DFT results

Compound  Method  Result
B impurity occupying Si site 11 in the amorphous Ti0.50Si0.50 contact film on Si (sample 7, neighbouring atoms: 7 Ti and 2 Si)  r2SCAN (VASP, relaxed, force limit: 0.012)  segregation energy relative to the bulk -0.41 eV; electron barrier height shift -0.057 eV; added volume ΔV from the dopant -12.4 Å3
O adsorbed on monolayer Tc on Pt/Pd(111)  r2SCAN (VASP, four layers)  O chemisorption energy at 1/4 ML -3.97 eV
oxygen adlayer on a V(110) slab strained by -3%  the mean of r2SCAN and BEEF-vdW  O chemisorption energy at 1/4 ML -5.04 eV; incremental adsorption energy of O from 1/4 to 1/2 ML coverage -4.29 eV; differential O adsorption energy from 1/2 to 1 ML -3.18 eV; Φ(1/4 ML) − Φ(clean) -0.25 eV; wavenumber of the perpendicular mode of adsorbed O at 1/4 ML 510 cm^-1; energy change on swapping the surface and subsurface layers under oxygen 0.00 eV/atom
a Σ3(111) grain boundary in Ir with H in hole 2 and H in hole 3, in a 2-fold cell  r2SCAN  segregation energy normalized by the number of defects -0.45 eV; E_GB -0.95 J m⁻²; excess volume V_ex 0.604 Å
interfacial O-Si⁴⁺-O hop of Ge in Si(110)/SiO2 (model D, site 12, θ(Si-O-Si) = 128°, 127°)  r2SCAN (VASP, relaxed, arrangements: 8, force limit: 0.01)  formation energy (reference: atom in c-Si) 3.89 eV
O-covered Mo(110) prepared by dosing 1000 L of O2 at 250 K  the mean of r2SCAN and BEEF-vdW  chemisorption energy of the last oxygen atoms added -3.22 eV; average adsorption energy E_ads per oxygen adatom -3.78 eV
O-doped Cu Σ13(134) GB (interstitial site 1)  r2SCAN (CP2K, on a learned potential's structure, f shell: True, mesh ang: 28, transmission mesh ang: 130)  grain boundary specific resistivity 0.549 fΩ m²
As diffusion step at the (001) Si/SiO2 boundary (structure B, path Si³⁺→O→Ge-substituted Si³⁺ site, across #6, Si-O-Si = 137°)  r2SCAN (CP2K, relaxed, cutoff ry: 1200, force limit: 0.02, mesh: 1, spin orbit: False)  formation energy (reference: atom in c-Si) 3.94 eV